Calculated properties

Task: estimate the r2SCAN+rVV10//rev-vdW-DF2 result for MoF6 on silicon-terminated tetragonal MoSi2(112) with a pre-existing N(CH3)2 coverage of 3.2 per nm² (1.24 nm² surface supercell) (remark: the same calculation in rev-vdW-DF2 missed its lab check on clean surfaces).
Answer: adsorption energy (negative if bound) -3.21 eV

Q: What does PBEsol ΔSCF on r2SCAN+rVV10 geometries give for an F atom (bonded to Cl) of intact adsorbed ClF3 on clean MgO(100) slab (adsorbed at an areal density of 0.71/nm²) (remark: its lab check passed, but had no case like this; at best metastable, as a reacted form is lower; less sure, as electrons probably drifted into a level that the hole pulls down)?
A: The core-level F 1s binding energy (from the vacuum level of the adsorbate-free surface, calibrated to one measured line) is 688.53 eV.

Task: estimate the PBEsol ΔSCF on r2SCAN geometries result for an O atom (bonded to 1 Si at 1.60 Å and 1 Ta at 1.88 Å with an angle of 176°; 3.1 Å from the defect's centre; 1.8 Å into the amorphous SiO2 from the electrode's outer plane) at O on N's site (in the electrode's outer plane) in a stack of sandwich of non-crystalline SiO2 between TaN(001) slabs (oxygen content raised by 4.0 atoms per nm²) (remark: atoms' shifts narrowly missed their lab check; one small model of the interface; the shift's zero is unsure by a few tenths of an eV).
Answer: core-level O 1s binding-energy shift (relative to the mean line 3 to 5.5 Å from the metal in the amorphous SiO2 without the defect) -1.48 eV, initial-state part of the O 1s shift (relative to the mean line 3 to 5.5 Å from the metal in the amorphous SiO2 without the defect) -0.17 eV and final-state (screening) part of the O 1s shift (relative to the mean line 3 to 5.5 Å from the metal in the amorphous SiO2 without the defect) -1.31 eV

Task: estimate the r²SCAN result for the Cu-vacancy pair (Cu_Ga–V_As) in zinc blende gallium(III) arsenide (charge state +1) (remark: such values missed their lab check, which had only other elements; one k-point can split like atoms by about 0.3 eV).
Answer: initial-state Ga 2p binding-energy shift from the perfect crystal (mean over 3 atoms 3.7 Å from the defect's centre) 0.91 eV, initial-state Ga 2p binding-energy shift from the perfect crystal (mean over 6 atoms 4.1 Å from the defect's centre) 0.02 eV and initial-state Ga 2p binding-energy shift from the perfect crystal (mean over 3 atoms 4.8 Å from the defect's centre) -0.04 eV

Task: estimate the HSE06 ΔSCF on r2SCAN+rVV10 geometries result for a surface Zr atom (bonded to 7 O, and to O of the adsorbate; 1.2 Å below the adsorbate-free surface's top heavy atom) beside intact adsorbed CoCp(CO)2 on hydroxylated monoclinic ZrO2(-111) surface (4.5 bridging OH/nm²) (adsorbed at an areal density of 0.75/nm²) (remark: its lab check passed, but had no case like this; less sure, as electrons probably drifted into a level that the hole pulls down; less sure for a transition metal in a compound).
Answer: core-level Zr 3d5/2 binding-energy shift (relative to the substrate's own line) 0.54 eV

Task: estimate the ωB97M-V//ωB97X-D3(BJ) result for the gas-phase dissociative electron attachment e⁻ + AsMe2(NEtMe) → AsMe2 + NEtMe⁻ (remark: not checked against measurements).
Answer: thermochemical threshold energy at 0 K 1.81 eV

Q: What does r2SCAN+rVV10 give for a surface W atom (bonded to 10 W, and to Zn of the adsorbate; level with the adsorbate-free surface's top heavy atom; one of 3 alike) beside intact adsorbed ZnEt2 on clean W(110) surface (adsorbed at an areal density of 0.88/nm²) (remark: at best metastable, as a reacted form is lower)?
A: The shortest bond length W-W is 2.67 Å, the longest bond length W-W is 3.24 Å and the bond length W-Zn (to the adsorbate) is 2.57 Å.

Task: estimate the ωB97M-V/C-PCM//B3LYP-D4 result for the aqueous SiF3-OSi(OH)3 + F⁻ reaction (Si–O cleavage, SiO2 cluster model) (no further explicit solvent waters, etchant at 1 M, associative pathway) (remark: this method missed its lab check; no saddle was found, so a constrained structure stands in for it; in ωB97M-V/SMD it lies below a neighboring minimum, so is no barrier from that side; with so few waters the separated reactants lie too high, so the etchant seems too reactive).
Answer: Gibbs energy of the second transition state relative to the separated reactants (Si-O breaks, 25 °C) 47.8 kJ/mol